InSbSeTe2, sheet / MACE-MPA-0 (machine-learned potential) / lowest optical-branch frequency at the BZ center (negative for an imaginary mode) 33.57 cm⁻¹
La2GeMoN4 (P-6m2, no. 187) / PET-MAD-S 1.6 (machine-learned potential) / lowest optical-branch frequency at the BZ center (negative for an imaginary mode) -38.26 cm⁻¹
OsSb2 (Pnnm, no. 58), +1% uniaxial deformation along [100] / PET-OMat-S (machine-learned potential) / lowest optical-branch frequency at the BZ center (negative for an imaginary mode) 86.70 cm⁻¹
ZrOS (P3m1, no. 156) / vdW-DF / lowest optical-branch frequency at the BZ center (negative for an imaginary mode) 184.1 cm⁻¹
tetragonal TiH2, +1% equibiaxial strain in (110) / PET-OMat-S (machine-learned potential) / lowest optical-branch frequency at the BZ center (negative for an imaginary mode) 1045 cm⁻¹
ScSb3STe5 (R3m) / MACE-MPA-0+D3(BJ) (machine-learned potential) / lowest optical-branch frequency at the BZ center (negative for an imaginary mode) 24.51 cm⁻¹
SnTiS3Se (P3m1, no. 156), (0001) plane strained biaxially by +2.4%, remaining dimensions unchanged / PBE+D3(BJ) / lowest optical-branch frequency at the BZ center (negative for an imaginary mode) 27.87 cm⁻¹
Hf2BiLiO6 (Fm-3m, no. 225) / MACE-MPA-0 (machine-learned potential) / lowest optical-branch frequency at the BZ center (negative for an imaginary mode) -265.7 cm⁻¹
t-Te / PBE / lowest optical-branch frequency at the BZ center (negative for an imaginary mode) 80.80 cm⁻¹
HfGeSi2O8 (I-4m2, no. 119) / MACE-MPA-0 (machine-learned potential) / lowest optical-branch frequency at the BZ center (negative for an imaginary mode) -109.3 cm⁻¹
wurtzite CdTe (P63mc, no. 186) / r2SCAN / lowest optical-branch frequency at the BZ center (negative for an imaginary mode) 28.47 cm⁻¹
AgPdAu2 (F-43m, no. 216) / PBEsol / lowest optical-branch frequency at the BZ center (negative for an imaginary mode) 109.4 cm⁻¹